Within r²SCAN+rVV10, Rb3KAu6S5 [P31m, trigonal] is found to have a per-atom electron population of the occupied Rb(4p) states of 6.0, a centre of gravity of the occupied Rb 4p states with respect to the top of the valence band of -10.75 eV, a per-atom electron population of the occupied K(3p) states of 6.0, a centre of gravity of the occupied K 3p states with respect to the top of the valence band of -13.34 eV, a per-atom electron population of the occupied Au(5d) states of 9.6 and a centre of gravity of the occupied Au 5d states with respect to the top of the valence band of -3.19 eV. Within r2SCAN meta-GGA, Hf4CTe5 [C2/m] is found to have a ħω_p (intraband, unscreened) of 2.60 eV, a lowest of the three principal unscreened plasma energies of 1.43 eV, a lowest volume plasmon energy E_p of 18.26 eV, a solar absorptance α_s (opaque) of 59 %, a fraction of daylight transmitted by a 10-nm-thick film of 41 % and a bandwidth of hyperbolic dispersion of 0.00 eV. Within r²SCAN+rVV10, C23H14O3 [P-1, triclinic] is found to have an average Bader volume of C of 10.5 Å^3, an average Bader volume of H of 6.4 Å^3 and an average Bader volume of O of 17.9 Å^3. Sc2Au8Al [Immm] was studied in r2SCAN meta-GGA, where its total DOS at the Fermi energy calculated with SOC equals 0.28 per eV per atom. La3Sb2As [Immm] was studied in r²SCAN+rVV10, where its ⟨q_Bader⟩(La) equals 1.62 e, its ⟨q_Bader⟩(Sb) equals -1.58 e and its ⟨q_Bader⟩(As) equals -1.70 e. Within r2SCAN meta-GGA, BaMg2GaSi [I4mm] is found to have a R(450 nm) of 49 %, a R(550 nm) of 45 %, a R(633 nm) of 50 % and a R(650 nm) of 51 %. Within r2SCAN meta-GGA, Ba5Ca4Mg2 [Pbam, orthorhombic] is found to have an average volume per atom of 50.1 A^3/atom. Within r2SCAN meta-GGA, Ca2Pd3Ga4Ge [P-4m2] is found to have a magnitude of e²qQ/h at the Ge site of 33.9 MHz and a highest-frequency Ge NQR line of 5.64 MHz. Sr2Al2O5 [Ima2, orthorhombic] was studied in r2SCAN meta-GGA, where its bulk modulus equals 139 GPa. Within r2SCAN meta-GGA, YZrTaN3 [P21/m] (remark: metallic, and in good metals electrons carry most of the heat) is found to have a bulk-to-shear modulus ratio of 1.66, a longitudinal sound velocity of 6.96 km/s, a shear wave velocity of 4.03 km/s, an average elastic wave velocity v_m of 4.47 km/s, a Debye temperature (Θ_D) of 575 K and a theoretical minimum κ_L of 1.6 W m⁻¹ K⁻¹. Ba6AuP [P-31c, trigonal] was studied in r2SCAN meta-GGA, where its minimum Ba–P interatomic distance equals 3.19 Å and its minimum Ba–Au interatomic distance equals 3.32 Å. TiCoIn5 [P4/mmm, tetragonal] was studied in r2SCAN meta-GGA, where its average volume per atom equals 20.4 A^3/atom. Within r2SCAN meta-GGA, the 151Eu Mössbauer spectrum of EuSi [Cmcm, orthorhombic] is found to have a Eu Mössbauer isomer shift with respect to EuF3 of -7.5 mm/s, a Eu quadrupole coupling constant of -3.13 mm/s, an electric field gradient V_zz at Eu of -2.49 ×10²¹ V/m² and an asymmetry parameter η of the Eu EFG tensor of 0.28. Ti2VIr [P4/mmm, tetragonal] was studied in r2SCAN meta-GGA, where its average volume per atom equals 15.0 A^3/atom. MgHfIrGa [F-43m, cubic] was studied in r2SCAN meta-GGA, where its 5d-projected local density of states at the Fermi level per eV per hafnium atom equals 0.76, its 5d-projected local density of states at the Fermi level per eV per iridium atom equals 0.49, its 4s-projected local density of states at the Fermi level per eV per gallium atom equals 0.061 and its 4p-projected local density of states at the Fermi level per eV per gallium atom equals 0.16. Within r2SCAN meta-GGA, CrNi12Ge3 [P4/mmm, tetragonal] is found to have a calculated VBM–CBM gap of 0.00 eV.